Calculated properties

At the MS0 level, MgCdGe2P4 (space group I-4) shows a theoretical VBM–CBM gap of 2.02 eV. At the DFT-HSE06 level, InGa4AlAs6 (space group P3m1) shows a theoretical VBM–CBM gap of 1.06 eV. According to DFT-HSE06, ordered AlAs0.2Sb0.8 (space group Imm2) (0.5 GPa) has a theoretical VBM–CBM gap of 1.57 eV. At the DFT-HSE06 level, CdHgZnSe3 (space group Cm) shows a theoretical VBM–CBM gap of 1.08 eV. At the HSE03 level, V2Cu3Pd3 (space group C222) (remark: not the ground state) shows a theoretical VBM–CBM gap of 0.00 eV. According to r²SCAN+D3(BJ)-ATM, Ga2Al2B3As7 (space group I-4m2) has a theoretical VBM–CBM gap of 0.93 eV. At the DFT-PBEsol level, ZnThN2 (space group Pmmn) shows a theoretical VBM–CBM gap of 0.44 eV. According to WC, HfCoZn (space group Cmcm) (+0.75% axial strain in the [100] direction) has a theoretical VBM–CBM gap of 0.00 eV. At the DFT (LDA) level, Zn4AsPN6 (space group Cm) (+2% biaxial strain in the (010) plane) shows a theoretical VBM–CBM gap of 1.84 eV. According to DFT-HSE06, WZ aluminum arsenide (1 GPa) has a theoretical VBM–CBM gap of 2.42 eV. In experiments on AlAs (zincblende) at ambient pressure, the band gap is 2.23 eV (indirect, X valley). At the DFT-HSE06 level, Mg4AuCu (space group I422) shows a theoretical VBM–CBM gap of 0.00 eV. According to DFT-PBEsol, CuBC4N4 (copper(I) tetracyanoborate) (space group P-43m) (biaxial ε_∥ = -0.8%, (001) plane) has a theoretical VBM–CBM gap of 3.31 eV.